Computed values

We ran r2SCAN on CaFeZr2N4 (Cmcm) and found that its DOS(E_F) is 0.27 per eV per atom. When CuTe (cupric telluride) (P4/nmm, #129) is calculated with r²SCAN+rVV10, the partial DOS of Cu 3d states at E_F per eV and Cu atom is 0.24, the partial DOS of Te 5s states at E_F per eV and Te atom is 0.011 and the partial DOS of Te 5p states at E_F per eV and Te atom is 0.70. We ran r²SCAN+U shifted to the HSE06 gap on MnV2O4 (P21/c) and found that its calculated absorption onset relative to the band gap is 0.14 eV, its photon energy at which the direct absorption coefficient reaches 10 μm⁻¹ is 2.94 eV, its absorption coefficient at 589 nm from direct transitions is 0.00 per μm and its maximum theoretical PV efficiency for a 0.5-micrometer-thick absorber (direct absorption only) is 8.0 %. We ran r2SCAN on Ag3Ba2Zn2 (Cmcm, #63) and found that its DOS(E_F) is 0.55 per eV per atom. We ran r2SCAN on NSc2Se (R-3m, #166) and found that its per-atom electron population of the occupied Sc(3d) states is 1.6, its centre of gravity of the occupied Sc 3d states with respect to the Fermi energy is -3.31 eV, its per-atom electron population of the occupied N(2p) states is 4.3, its centre of gravity of the occupied N 2p states with respect to the Fermi energy is -4.24 eV, its per-atom electron population of the occupied Se(4p) states is 4.7 and its centre of gravity of the occupied Se 4p states with respect to the Fermi energy is -4.49 eV. When PbPtNpO6 (P-31c) is calculated with r²SCAN shifted to the HSE06 gap, the photon energy at which the direct absorption coefficient reaches 1 μm⁻¹ is 2.88 eV, the calculated absorption onset relative to the band gap is 0.17 eV, the photon energy at which the direct absorption coefficient reaches 10 μm⁻¹ is 3.12 eV, the absorption coefficient at 589 nm from direct transitions is 0.00 per μm and the maximum theoretical PV efficiency for a 0.5-micrometer-thick absorber (direct absorption only) is 5.8 %. We ran r2SCAN on Sc2GaAl3 (Pmm2) and found that its unscreened Drude plasma frequency ħω_p is 4.61 eV, its lowest principal unscreened plasma frequency is 3.72 eV, its lowest plasmon energy ħω_pl is 15.08 eV, its solar absorptance α_s (opaque) is 43 %, its luminous transmittance of a 10 nm thick film is 24 % and its hyperbolic bandwidth is 0.00 eV. We ran HSE06 on CaLaCoNbO6 (Pc) and found that its calculated band gap E_g is 3.88 eV. We ran r2SCAN on Ti5MnCo6 (Cmmm) and found that its Mn atomic magnetic moment μ(Mn) is 3.58 Bohr magnetons. When Cs2CdBrCl3 (Immm) is calculated with r²SCAN+rVV10, the E_form is -1.90 eV/atom. We ran r2SCAN on Cu2Sc3Zn3 (P-62m, #189) and found that its interband contribution to ε_2 at 3 eV is 7.3 and its interband contribution to ε_2 at 5 eV is 9.2. We ran r2SCAN on Pt9SbSn2 (P4/mmm, #123) and found that its average volume of platinum atoms by Bader partitioning is 17.2 Å3, its average volume of tin atoms by Bader partitioning is 13.6 Å3 and its average volume of antimony atoms by Bader partitioning is 15.1 Å3.